Calculated properties

r2SCAN predicts that a Pd-on-Ag substitution (Pd<sub>Ag</sub>) in Zr-Ag-In compound Zr<sub>2</sub>AgIn (P4/mmm, #123) (1 out of 8) has a N(E) within ~0.4 eV of E<sub>F</sub> of 0.750 states/eV per atom.